First-principles data

PBE+D3(BJ) gives a sheet of TaS2 (two layers, parallel, S over a hollow) a vacuum work function of 5.95 eV.
SevenNet-l3i5 (machine-learned potential) predicts that the Ru-Pt-Ir-Co compound RuPtIr2Co2 [Pm, no. 6] (2 + 2 superlattice) has a volume per atom of 13.6 Å³/atom.
MACE-MPA-0 (machine-learned potential) gives Al2AsBInPSb2 [Pm, no. 6] (2 + 2 superlattice) a formation enthalpy of -0.01 eV/atom.
PET-OMAD-S (machine-learned potential) gives the titanium tungsten aluminum carbide TiWAlC [P6_3mc, no. 186] a second-order elastic constant C44 of 134.6 GPa, a highest phonon frequency at q = 0 for the cell used in the calculation of 691.6 cm^-1, a Voigt-Reuss-Hill Poisson ratio ν_VRH of 0.225, a vL (polycrystal) of 6.154 km/s, a transverse acoustic velocity vT in polycrystalline form of 3.665 km/s and a θD^el of 511.7 K.